Relaxed structures from a DFT study of these cases:
- a 2-atom Sb cluster on 4H-SiC(0001), with one H on each top Si atom
- a single Sb adatom on 4H-SiC(0001), with one H on each top Si atom
- a 3-atom Sb cluster on 4H-SiC(0001), with one H on each top Si atom
- a 4-atom Sb cluster on 4H-SiC(0001), with one H on each top Si atom
- a 5-atom Sb cluster on 4H-SiC(0001), with one H on each top Si atom
- a 6-atom Sb cluster on 4H-SiC(0001), with one H on each top Si atom

They can include metastable forms and reference structures, such as a clean host or a free molecule. Learned potentials proposed many of the starting structures, and made any amorphous part.

A slab (C48H24Sb6Si48), relaxed in PBEsol with the first 36 atoms held:
126
Lattice="10.6518 0 0 -5.3259 9.2248 0 0 0 29.3" pbc="T T F"
H 0 0 2
H 5.326 0 2
H 2.663 1.537 2
H 7.989 1.537 2
H 0 3.075 2
H 5.326 3.075 2
H -2.663 4.612 2
H 2.663 4.612 2
H 0 6.15 2
H 5.326 6.15 2
H -2.663 7.687 2
H 2.663 7.687 2
C 0 0 3.098
C 5.326 0 3.098
C 2.663 1.537 3.098
C 7.989 1.537 3.098
C 0 3.075 3.098
C 5.326 3.075 3.098
C -2.663 4.612 3.098
C 2.663 4.612 3.098
C 0 6.15 3.098
C 5.326 6.15 3.098
C -2.663 7.687 3.098
C 2.663 7.687 3.098
Si 3.551 0 3.729
Si 8.876 0 3.729
Si 0.888 1.537 3.729
Si 6.214 1.537 3.729
Si -1.775 3.075 3.729
Si 3.551 3.075 3.729
Si 0.888 4.612 3.729
Si 6.214 4.612 3.729
Si -1.775 6.15 3.729
Si 3.551 6.15 3.729
Si -4.438 7.687 3.729
Si 0.888 7.687 3.729
C 3.551 0 5.617
C 8.877 0 5.617
C 0.888 1.537 5.617
C 6.214 1.537 5.617
C -1.775 3.075 5.617
C 3.551 3.075 5.617
C 0.888 4.612 5.617
C 6.214 4.612 5.617
C -1.775 6.15 5.617
C 3.551 6.15 5.617
C -4.438 7.687 5.617
C 0.888 7.687 5.617
Si 0 0 6.247
Si 5.326 0 6.247
Si 2.663 1.537 6.247
Si 7.989 1.537 6.247
Si 0 3.074 6.247
Si 5.326 3.075 6.247
Si -2.663 4.612 6.247
Si 2.663 4.612 6.247
Si 0 6.15 6.247
Si 5.326 6.15 6.247
Si -2.663 7.687 6.247
Si 2.663 7.687 6.247
C 0 0 8.132
C 5.326 0 8.132
C 2.663 1.537 8.132
C 7.989 1.538 8.132
C 0 3.074 8.131
C 5.326 3.075 8.132
C -2.663 4.612 8.131
C 2.663 4.612 8.131
C 0.001 6.15 8.131
C 5.326 6.15 8.132
C -2.663 7.687 8.132
C 2.663 7.687 8.132
Si 1.776 0 8.768
Si 7.102 0 8.767
Si -0.888 1.537 8.768
Si 4.439 1.537 8.767
Si 1.775 3.075 8.766
Si 7.101 3.075 8.767
Si -0.887 4.612 8.765
Si 4.438 4.612 8.767
Si -3.55 6.15 8.767
Si 1.776 6.15 8.767
Si -0.887 7.687 8.767
Si 4.439 7.687 8.768
C 1.776 0 10.66
C 7.102 0 10.661
C -0.888 1.537 10.661
C 4.439 1.537 10.66
C 1.776 3.075 10.658
C 7.102 3.075 10.66
C -0.886 4.612 10.657
C 4.438 4.612 10.66
C -3.55 6.15 10.66
C 1.776 6.15 10.66
C -0.888 7.686 10.66
C 4.439 7.688 10.661
Si 0.001 0 11.281
Si 2.663 1.538 11.277
Si 7.989 1.538 11.281
Si 0 3.075 11.274
Si 5.326 3.075 11.277
Si -2.661 4.612 11.276
Si 2.663 4.611 11.277
Si 0.001 6.149 11.277
Si 5.326 6.149 11.275
Si -2.663 7.687 11.278
Si 2.663 7.687 11.278
Si 0.001 9.224 11.274
H 0.005 0 12.784
H 2.666 1.544 12.784
H 7.984 1.543 12.787
H 0.006 3.079 12.783
H 5.321 3.074 12.788
H -2.659 4.615 12.782
H 2.66 4.604 12.783
H 0 6.145 12.781
H 5.329 6.14 12.783
H -2.664 7.686 12.783
H 2.663 7.687 12.781
H -0.002 9.224 12.78
Sb 4.388 1.699 15.351
Sb 6.36 4.9 15.402
Sb 0.979 3.294 15.658
Sb 7.108 2.473 16.15
Sb 1.759 0.874 16.386
Sb 3.725 4.063 16.411

A slab (C48H24Sb6Si48), relaxed in rev-vdW-DF2 with the first 36 atoms held:
126
Lattice="10.6518 0 0 -5.3259 9.2248 0 0 0 29.3" pbc="T T F"
H 0 0 2
H 5.326 0 2
H 2.663 1.537 2
H 7.989 1.537 2
H 0 3.075 2
H 5.326 3.075 2
H -2.663 4.612 2
H 2.663 4.612 2
H 0 6.15 2
H 5.326 6.15 2
H -2.663 7.687 2
H 2.663 7.687 2
C 0 0 3.098
C 5.326 0 3.098
C 2.663 1.537 3.098
C 7.989 1.537 3.098
C 0 3.075 3.098
C 5.326 3.075 3.098
C -2.663 4.612 3.098
C 2.663 4.612 3.098
C 0 6.15 3.098
C 5.326 6.15 3.098
C -2.663 7.687 3.098
C 2.663 7.687 3.098
Si 3.551 0 3.729
Si 8.876 0 3.729
Si 0.888 1.537 3.729
Si 6.214 1.537 3.729
Si -1.775 3.075 3.729
Si 3.551 3.075 3.729
Si 0.888 4.612 3.729
Si 6.214 4.612 3.729
Si -1.775 6.15 3.729
Si 3.551 6.15 3.729
Si -4.438 7.687 3.729
Si 0.888 7.687 3.729
C 3.551 0 5.624
C 8.877 0 5.624
C 0.888 1.537 5.624
C 6.214 1.537 5.624
C -1.775 3.075 5.624
C 3.551 3.075 5.624
C 0.888 4.612 5.624
C 6.214 4.612 5.624
C -1.775 6.15 5.624
C 3.551 6.15 5.624
C -4.438 7.687 5.624
C 0.888 7.687 5.624
Si 0 -0.001 6.259
Si 5.326 0 6.26
Si 2.663 1.537 6.259
Si 7.989 1.537 6.259
Si 0 3.074 6.259
Si 5.326 3.075 6.259
Si -2.663 4.612 6.259
Si 2.663 4.612 6.259
Si 0.001 6.15 6.259
Si 5.326 6.15 6.26
Si -2.663 7.687 6.259
Si 2.663 7.687 6.26
C 0 -0.001 8.149
C 7.989 1.537 8.149
C 0 3.074 8.148
C 5.326 3.075 8.15
C -2.663 4.612 8.149
C 2.663 4.612 8.15
C 0.001 6.15 8.149
C -2.663 7.687 8.15
C 5.327 -0.001 8.15
C 2.663 1.537 8.15
C 5.326 6.15 8.15
C 2.664 7.687 8.15
Si 1.775 -0.001 8.79
Si 7.102 0 8.79
Si -0.888 1.536 8.789
Si 4.439 1.537 8.79
Si 1.775 3.075 8.788
Si 7.102 3.075 8.789
Si -0.887 4.612 8.787
Si 4.439 4.612 8.79
Si -3.55 6.15 8.791
Si 1.776 6.15 8.791
Si -0.887 7.686 8.79
Si 4.439 7.687 8.791
C 7.103 0 10.688
C 4.439 1.536 10.691
C 9.764 1.536 10.688
C 1.775 3.075 10.687
C 7.103 3.074 10.688
C -0.886 4.613 10.684
C 4.438 4.612 10.689
C -3.55 6.149 10.691
C 1.776 6.15 10.691
C -0.887 7.686 10.689
C 4.439 7.687 10.691
C -3.551 9.223 10.688
Si 0.001 0 11.316
Si 2.661 1.537 11.31
Si 7.99 1.537 11.316
Si -0.001 3.075 11.308
Si 5.327 3.075 11.312
Si -2.659 4.611 11.311
Si 2.663 4.611 11.314
Si 0 6.148 11.313
Si 5.325 6.149 11.314
Si -2.662 7.687 11.315
Si 2.664 7.687 11.315
Si 0.002 9.222 11.31
H 0.002 0 12.817
H 2.656 1.541 12.81
H 7.99 1.537 12.818
H -0.005 3.078 12.809
H 5.325 3.08 12.814
H -2.647 4.612 12.811
H 2.662 4.607 12.816
H -0.001 6.145 12.815
H 5.32 6.147 12.816
H -2.66 7.689 12.817
H 2.663 7.688 12.817
H 0.008 9.214 12.811
Sb 4.326 1.596 15.407
Sb 6.483 4.734 15.601
Sb 0.959 3.351 15.741
Sb 7.135 2.22 16.21
Sb 1.595 0.832 16.343
Sb 3.764 3.968 16.571

A slab (C48H24Sb6Si48), relaxed in PBEsol with the first 36 atoms held:
126
Lattice="10.6518 0 0 -5.3259 9.2248 0 0 0 29.3" pbc="T T F"
H 0 0 2
H 5.326 0 2
H 2.663 1.537 2
H 7.989 1.537 2
H 0 3.075 2
H 5.326 3.075 2
H -2.663 4.612 2
H 2.663 4.612 2
H 0 6.15 2
H 5.326 6.15 2
H -2.663 7.687 2
H 2.663 7.687 2
C 0 0 3.098
C 5.326 0 3.098
C 2.663 1.537 3.098
C 7.989 1.537 3.098
C 0 3.075 3.098
C 5.326 3.075 3.098
C -2.663 4.612 3.098
C 2.663 4.612 3.098
C 0 6.15 3.098
C 5.326 6.15 3.098
C -2.663 7.687 3.098
C 2.663 7.687 3.098
Si 3.551 0 3.729
Si 8.876 0 3.729
Si 0.888 1.537 3.729
Si 6.214 1.537 3.729
Si -1.775 3.075 3.729
Si 3.551 3.075 3.729
Si 0.888 4.612 3.729
Si 6.214 4.612 3.729
Si -1.775 6.15 3.729
Si 3.551 6.15 3.729
Si -4.438 7.687 3.729
Si 0.888 7.687 3.729
C 3.551 0 5.617
C 8.877 0 5.617
C 0.888 1.537 5.617
C 6.214 1.538 5.617
C -1.775 3.075 5.617
C 3.55 3.075 5.617
C 0.887 4.612 5.617
C 6.213 4.612 5.617
C -1.775 6.15 5.617
C 3.551 6.15 5.617
C -4.438 7.687 5.617
C 0.888 7.687 5.618
Si 0.001 -0.001 6.248
Si 5.327 0 6.247
Si 2.663 1.537 6.247
Si 7.989 1.537 6.247
Si 0 3.075 6.247
Si 5.325 3.075 6.246
Si -2.663 4.612 6.246
Si 2.663 4.612 6.247
Si 0 6.15 6.247
Si 5.326 6.15 6.248
Si -2.663 7.687 6.247
Si 2.664 7.687 6.248
C 0 -0.001 8.133
C 5.327 0 8.132
C 2.663 1.537 8.132
C 7.989 1.538 8.132
C -0.001 3.075 8.132
C 5.326 3.075 8.131
C -2.662 4.612 8.131
C 2.662 4.612 8.132
C 0 6.15 8.132
C 5.326 6.149 8.132
C -2.662 7.687 8.131
C 2.664 7.687 8.132
Si 7.102 0 8.768
Si -0.887 1.537 8.768
Si 4.438 1.537 8.767
Si 1.775 3.074 8.767
Si 7.101 3.075 8.766
Si -0.888 4.612 8.768
Si 4.437 4.611 8.766
Si -3.55 6.149 8.767
Si 1.775 6.15 8.768
Si -0.887 7.688 8.767
Si 4.439 7.686 8.769
Si -3.55 9.224 8.767
C 7.102 0.001 10.661
C -0.888 1.537 10.661
C 4.439 1.538 10.66
C 1.775 3.074 10.66
C 7.101 3.076 10.657
C -0.888 4.612 10.661
C 4.438 4.612 10.658
C -3.55 6.15 10.658
C 1.776 6.15 10.661
C -0.887 7.688 10.66
C 4.439 7.686 10.663
C -3.551 9.224 10.661
Si 0 0 11.276
Si 5.326 0 11.277
Si 2.663 1.537 11.276
Si 7.988 1.54 11.278
Si 0 3.075 11.278
Si 5.327 3.076 11.277
Si -2.664 4.612 11.277
Si 2.663 4.611 11.277
Si 5.328 6.147 11.278
Si 0 6.15 11.277
Si -2.662 7.686 11.277
Si 2.663 7.688 11.276
H 0 0.001 12.786
H 2.659 1.536 12.78
H 7.989 1.539 12.782
H -0.001 3.069 12.783
H 5.327 3.077 12.78
H 2.665 4.615 12.781
H 7.987 4.613 12.781
H 5.327 6.148 12.782
H 0.003 6.152 12.781
H -2.667 7.688 12.781
H 2.663 7.688 12.786
H 0.006 9.223 12.782
Sb 9.838 1.196 15.571
Sb 3.495 6.49 15.574
Sb 5.961 7.917 15.574
Sb 2.047 8.994 15.57
Sb 8.606 0.481 18.05
Sb 4.724 7.21 18.054

A slab (C48H24Sb6Si48), relaxed in rev-vdW-DF2 with the first 36 atoms held:
126
Lattice="10.6518 0 0 -5.3259 9.2248 0 0 0 29.3" pbc="T T F"
H 0 0 2
H 5.326 0 2
H 2.663 1.537 2
H 7.989 1.537 2
H 0 3.075 2
H 5.326 3.075 2
H -2.663 4.612 2
H 2.663 4.612 2
H 0 6.15 2
H 5.326 6.15 2
H -2.663 7.687 2
H 2.663 7.687 2
C 0 0 3.098
C 5.326 0 3.098
C 2.663 1.537 3.098
C 7.989 1.537 3.098
C 0 3.075 3.098
C 5.326 3.075 3.098
C -2.663 4.612 3.098
C 2.663 4.612 3.098
C 0 6.15 3.098
C 5.326 6.15 3.098
C -2.663 7.687 3.098
C 2.663 7.687 3.098
Si 3.551 0 3.729
Si 8.876 0 3.729
Si 0.888 1.537 3.729
Si 6.214 1.537 3.729
Si -1.775 3.075 3.729
Si 3.551 3.075 3.729
Si 0.888 4.612 3.729
Si 6.214 4.612 3.729
Si -1.775 6.15 3.729
Si 3.551 6.15 3.729
Si -4.438 7.687 3.729
Si 0.888 7.687 3.729
C 3.551 0 5.624
C 8.876 0 5.625
C 0.888 1.538 5.624
C 6.214 1.536 5.624
C -1.775 3.075 5.624
C 3.552 3.075 5.624
C 0.888 4.612 5.624
C 6.214 4.612 5.624
C 3.551 6.15 5.624
C -1.775 6.15 5.624
C -4.438 7.688 5.624
C 0.888 7.687 5.624
Si 0 0 6.259
Si 5.326 0 6.26
Si 2.663 1.538 6.259
Si 7.989 1.538 6.26
Si 0 3.075 6.259
Si 5.327 3.075 6.259
Si -2.662 4.612 6.259
Si 2.664 4.612 6.259
Si 0 6.149 6.259
Si 5.327 6.15 6.259
Si -2.662 7.687 6.259
Si 2.663 7.687 6.259
C 0 0 8.15
C 2.664 1.538 8.15
C 7.989 1.536 8.15
C 0.001 3.075 8.15
C 5.326 3.074 8.149
C -2.663 4.612 8.149
C 2.665 4.612 8.149
C 0.001 6.149 8.15
C 5.327 6.151 8.149
C -2.663 7.688 8.149
C 5.325 -0.001 8.15
C 2.663 7.687 8.15
Si 1.775 0.001 8.79
Si 7.101 0 8.79
Si -0.888 1.538 8.79
Si 4.439 1.537 8.79
Si 1.776 3.075 8.789
Si 7.101 3.075 8.788
Si -0.888 4.612 8.79
Si 4.44 4.612 8.789
Si -3.549 6.15 8.789
Si 1.776 6.149 8.789
Si -0.888 7.686 8.789
Si 4.439 7.687 8.79
C 1.776 0.001 10.69
C 7.1 -0.001 10.69
C -0.888 1.538 10.689
C 4.438 1.537 10.691
C 1.777 3.075 10.688
C 7.101 3.075 10.686
C -0.887 4.612 10.69
C 4.439 4.611 10.688
C 1.776 6.149 10.689
C -3.549 6.15 10.687
C -0.888 7.687 10.688
C 4.439 7.687 10.69
Si 0 0 11.31
Si 2.663 1.538 11.315
Si 7.987 1.539 11.311
Si 0.002 3.075 11.312
Si 5.327 3.075 11.313
Si -2.663 4.612 11.311
Si 2.664 4.612 11.313
Si 5.328 6.148 11.312
Si 0.001 6.15 11.313
Si -2.662 7.687 11.313
Si 2.663 7.687 11.311
Si -0.001 9.224 11.314
H 0.001 0.002 12.814
H 2.66 1.537 12.817
H 7.984 1.546 12.81
H 0.004 3.076 12.813
H 5.329 3.076 12.814
H 2.662 4.609 12.814
H 7.987 4.611 12.813
H 5.332 6.14 12.81
H 0.002 6.152 12.815
H -2.658 7.687 12.814
H 2.662 7.687 12.814
H -0.003 9.222 12.815
Sb 9.843 1.213 15.661
Sb 3.491 6.464 15.662
Sb 5.983 7.906 15.663
Sb 2.025 8.996 15.661
Sb 8.599 0.489 18.163
Sb 4.732 7.192 18.165
